Formula & Case & Functional & Remark & Arrhenius activation energy of the reaction from the adsorbed state (400 °C) [eV] & Log10 of the prefactor of the reaction from the adsorbed state in s⁻¹ (400 °C) & Log10 of the rate constant of the reaction from the adsorbed state in s⁻¹ (400 °C) & Log10 of the reverse rate constant in s⁻¹ (400 °C) & Arrhenius activation energy of desorption of the gaseous product (400 °C) [eV] & Log10 of the prefactor of desorption of the gaseous product in s⁻¹ (400 °C) \\
\hline
methyl-terminated amorphous SiO2 with residual OH (2.8 Si-CH3 and 1.4 OH per nm²), a model of SiOCH & reaction O-H* + MoO2Cl2 → O-MoO2Cl* + HCl at a full inhibitor layer of bis(dimethylamino)dimethylsilane (bound by SiMe2(NMe2)2 + H* → SiC4H12N* + C2H7N; 0.7 per nm²), 1.45 nm² supercell, gas pressure 10 Pa & transition-state theory on r²SCAN+rVV10 & not checked against measurements; one patch of a glass that a learned potential made; the slab may have a lower form; with estimated vibrations & 1.01 & 12.5 & 5.0 & 8.8 & 0.26 & 14.9 \\